Simulation summary

Task: estimate the MACE-MPA-0 (machine-learned potential) result for a neutral vacant Au site (4-fold site) in tetragonal AuBr3Cs (30-atom cell, from the pure elements).
Answer: defect formation energy 0.93 eV